Calculated properties

Crystal, Theory, Electronic DOS in a window of about ±0.4 eV centered on the Fermi energy [states/eV per atom]
hexagonal close-packed iridium, DFT-PBEsol, 1.164